{"formula": "non-crystalline InGaZnO₄", "case": "O atom (bonded to 3 In and 1 Zn; 3.79 Å from the defect) at interstitial H (charge -1; as H on metal; nearest metals Ga at 1.6 Å, Zn at 1.8 Å, Ga at 2.9 Å, In at 3.0 Å and Ga at 3.2 Å)", "xc": "DFT (r2SCAN)", "remark": "such values missed their lab check; a learned potential made the glass; usually not the lowest form at this charge", "C_Q (e²qQ/h) of ¹⁷O [MHz]": -3.39, "ηQ": 0.56}